DFT results

Crystal  System  Method  Remark  Result
Ru(CH2C(CH)CH2)(C6H6) adsorbed on Ru(0001) precovered with 12.6 O per nm²  surface cell area 1.59 nm²  r2SCAN+rVV10//rev-vdW-DF2  the same calculation in rev-vdW-DF2 missed its lab check on clean surfaces  formation energy (against Ru(s), CH4(g) and H2(g)) 12.20 eV; change in adsorption energy from the clean surface (positive if weaker) 2.68 eV
O-site N dopant in a-InGaZnO4  at an O site originally bonded to Ga at 1.93 Å, Zn at 1.95 Å, Ga at 1.97 Å, Fermi level at the conduction band minimum, against ½N2 and ½O2  HSE06  a learned potential made the glass; not checked against measurements, and a related check on crystals missed; a single hole may be bound too weakly; one site in one model  formation energy (charge 0) 4.41 eV
MoH2 on Si-terminated hexagonal MoSi2(10-11)  -  RPBE//rev-vdW-DF2  the same calculation in rev-vdW-DF2 missed its lab check; the surface itself rearranges; an adsorbed atom has sunk below the surface  formation energy (against Mo(s) and H2(g)) 0.58 eV
atomic H adsorbed on Al/Ni-terminated NiAl(110) precovered with 0.6 Ni(Cp) per nm²  surface cell area 1.64 nm²  rev-vdW-DF2  this method missed its lab check on clean surfaces  formation energy (against H2(g)) -0.35 eV
CH(O)CHCHCHCHCH ring adsorbed on Mo(321)  -  RPBE//rev-vdW-DF2  the same calculation in rev-vdW-DF2 missed its lab check  formation energy (against H2O(g), CH4(g) and H2(g)) 6.13 eV
Ti(CH3NCH2) on Si/Ti-terminated Ti5Si3(0001)  -  RPBE//rev-vdW-DF2  the same calculation in rev-vdW-DF2 missed its lab check; its magnetic state may differ from rev-vdW-DF2's  formation energy (against Ti(s), CH4(g), NH3(g) and H2(g)) 1.26 eV
Rh(cyclo[CCHCHCHCH])(cod) adsorbed on Rh(211)  cod: 1,5-cyclooctadiene  r2SCAN+rVV10//rev-vdW-DF2  the same calculation in rev-vdW-DF2 missed its lab check; the slab's lower magnetic state isn't used  formation energy (against Rh(s), CH4(g) and H2(g)) 11.31 eV
Ir(MeCp) adsorbed on Ir(111)  -  rev-vdW-DF2  this method missed its lab check  formation energy (against Ir(s), CH4(g) and H2(g)) 5.25 eV
SiH3SiHSiH3 on Ni/Si-terminated NiSi(111)  -  RPBE//rev-vdW-DF2  the same calculation in rev-vdW-DF2 missed its lab check  formation energy (against SiH4(g) and H2(g)) -0.31 eV
O_i near the a-Al2O3/a-InGaZn4O7 interface  2.5 Å into the amorphous InGaZn4O7 from interface 2, bonded to 3 In at charge 0, bonded to 3 In at charge -2, Fermi level at the VBM of amorphous InGaZn4O7, against O2 molecules  r2SCAN  one site in one model; not checked against measurements  formation energy (charge -1) 1.75 eV
fluorine substituting for oxygen in amorphous indium zinc oxide with In:Zn = 1:2  at an O site originally bonded to Zn at 1.93 Å, Zn at 2.07 Å, Zn at 2.07 Å, Zn at 2.15 Å, Zn at 2.16 Å, Fermi level at the conduction band minimum, against ½F2 and ½O2  HSE06 (relaxed in HSE06)  a learned potential made the glass; not checked against measurements; one site in one model  formation energy (charge +1) -1.06 eV
AlClI3 adsorbed on Al-terminated Al3Ta(110)  -  rev-vdW-DF2  this method missed its lab check; a bond is so stretched that an adsorbate may be little more than its pieces  formation energy (against Al(s), HCl(g), HI(g) and H2(g)) -6.42 eV